With r²SCAN+rVV10, we obtain for Ba3SrS in Pm-3m a ⟨q_Bader⟩(Ba) of 0.80 e, a ⟨q_Bader⟩(Sr) of -0.84 e and a ⟨q_Bader⟩(S) of -1.54 e.

Calculations on HPd3Tl in Pm-3m, cubic with DFT-HSE06 yield a calculated SOC-corrected band gap of 0.00 eV.

Calculations on Mg2Ga in P-62c with DFT-r2SCAN yield a calculated energy band gap of 0.00 eV.

Calculations on Mg3MnN6Ta2 in C2/m, monoclinic with DFT-r2SCAN yield a net magnetic moment μ of 0.00 Bohr magnetons per atom.